Computed values

With PET-OMAD-S (machine-learned potential), we obtain for ZrTiN2 (P-6m2) a formation energy of -1.85 eV atom⁻¹.

With hybrid DFT (HSE06), we obtain for tetragonal W8Hg intermetallic (I4/mmm, tetragonal) (uniaxially strained by +2.4% along [001]) a volume of 16.4 Å³/atom.

Calculations on cubic MgLaYAl intermetallic (F-43m, cubic) with HISS yield a K_0 of 52 GPa.

With DFT (PBEsol), we obtain for rhombohedral Ta2Ti3Ir intermetallic (R-3m, rhombohedral) an electronic density of states near the Fermi level (within about 0.4 eV) of 0.825 states/eV per atom.

Calculations on orthorhombic Nb4Mo3Pt intermetallic (Pmmm, orthorhombic) (biaxially strained by +3% in the (001) plane) with hybrid DFT (HSE06) yield a calculated energy band gap of 0.00 eV.

Calculations on tetragonal ZrTiNi2Ge4 (zirconium titanium nickel germanide) (P4mm, tetragonal) (at a pressure of 15 GPa) with DFT (r2SCAN) yield a change in cell volume of -8.959 %.

With DFT (r2SCAN), we obtain for wolframite-type NiMoO4 (remark: not the ground state) a volume of 10.5 Å³/atom.

Calculations on hexagonal YTlSSe (P-6m2, hexagonal) (under uniaxial strain of -3.6% in the [0001] direction, other dimensions fixed) with DFT (PBEsol) yield an energy relative to the unstrained structure of 9.713 meV per atom and a tension-positive uniaxial stress of -3.368 GPa.

With DFT (r2SCAN), we obtain for CaRuCuSi2 (I-4m2) a volume of 16.3 Å³/atom.

With r2SCAN+rVV10, we obtain for tetragonal Mo5Ge2Si3 (P4/mmm, tetragonal) a formation energy of 0.03 eV atom⁻¹.

Calculations on CaMg2P2 (P-3m1) with DFT (LDA) yield a lowest zone-center optical phonon frequency (negative if imaginary) of 168.8 cm^-1.

Calculations on orthorhombic Cs2SnBr2Cl2I2 (Fmmm, orthorhombic) with DFT (LDA) yield a volume of 34.0 Å³/atom.